First-principles data

TASK predicts that an O vacancy with added H and F near the interface of amorphous HfO2 on amorphous In3GaZn2O8 (0.5 Å into the amorphous In3GaZn2O8 from interface 1) (remark: one site in one model; shallow levels aren't counted) has a stable charge with the Fermi level at the VBM of amorphous In3GaZn2O8 of 2 e and a stable charge with the Fermi level at the CBM of amorphous In3GaZn2O8 of 0.00 e.